First-principles data

compound & space group & theory & remark & result & expt. \\
\hline
orthorhombic Mg2HgTe3 & #44 & r²SCAN+rVV10 & - & bulk modulus 40 GPa & - \\
hexagonal LaCuSi & #194 & r²SCAN & - & r2SCAN plasma frequency 2.37 eV; r2SCAN resistivity of a square wire of width 8 nm at room temperature 68.3 micro-ohm cm; phonon-limited resistivity at 77 K from the Ziman formula (r2SCAN) 7.76 micro-ohm cm; Drude mean free time of electrons at room temperature from the r2SCAN functional 17.7 fs; temperature coefficient of resistivity (TCR) due to electron-phonon scattering at room temperature 0.364 % per K; ρ_max/ρ_min over crystal directions in r2SCAN 3.69 & - \\
grossite (CaAl4O7) & - & r²SCAN & - & largest eigenvalue of κ_lat (r2SCAN, phonon BTE, T = 300 K) 12.25 W m-1 K-1 & - \\
tetragonal AgZn2GaSe4 & #121 & a photodiode's simulation (drift-diffusion, with HSE06's gap and carriers and r²SCAN's spectrum) & - & bandwidth-efficiency product (BEP) 0.00 GHz; quantum efficiency under 980 nm illumination 0.00 % & - \\
tetragonal CaHg2Bi & #139 & r²SCAN, from the optical spectrum & - & conduction-electron plasma energy 5.44 eV & - \\
triclinic Y2CuGe4O12 & #2 & Boltzmann equation in r²SCAN & without scattering by spins & κ_L,max/κ_L,min at room temperature (r2SCAN, BTE) 1.45; lowest directional κ_L at room temperature (r2SCAN, phonon BTE) 3.26 W m-1 K-1; lattice thermal conductivity (κ_xx + κ_yy + κ_zz)/3 at room temperature (r2SCAN, BTE) 4.07 W m-1 K-1 & - \\
TaSbO4 & Pnna & r²SCAN & - & crystallographic density D_x 7.41 g/cm3; energy above the convex hull of competing phases -36 meV atom⁻¹; cohesive energy 6.03 eV per atom & TaSbO4 (stibiotantalite, Pna21): density 7.5 g/cm³ \\
orthorhombic BaIn2Te4 & #66 & r²SCAN & - & κ_L along a at room temperature (BTE, r2SCAN) 1.79 W m-1 K-1; κ_ph(300 K) parallel to b from the Peierls–Boltzmann equation at the r²SCAN level 0.99 W m-1 K-1; κ_L,c(300 K) from DFT (r2SCAN) + phonon BTE 0.98 W m-1 K-1; Λ at κ_cum/κ_L = 0.5 (r2SCAN phonon BTE, 300 K) 24.9 nm; directionally averaged lattice thermal conductivity κ_l at room temperature for a monoisotopic composition (Peierls–Boltzmann equation, r2SCAN) 1.26 W m-1 K-1; 4-phonon to total scattering rate ratio for heat-carrying modes (phonon BTE, r2SCAN, 300 K) 9.4 % & - \\